First-principles data

a-InGaZnO4 cooled at a rate of 270 × 10¹² K/s, O atom (neighbours Ga at 1.86 Å (which has 5 O), Zn at 1.94 Å (4 O), In at 2.13 Å (5 O); 2.62 Å from the defect) at an O vacancy (charge 0; the missing O was bonded to 2 Ga and 1 Zn; nearest metals Zn at 1.6 Å, Ga at 1.8 Å, Ga at 1.8 Å, Zn at 3.2 Å and In at 3.4 Å) by DFT (r2SCAN) (remark: not checked against measurements; a learned potential made the glass; with the core hole its sign may differ) → initial-state O 1s binding-energy shift (relative to its element's mean in the defect-free film) 0.21 eV, initial-state O 1s binding-energy shift (relative to the same atom without the defect) 0.47 eV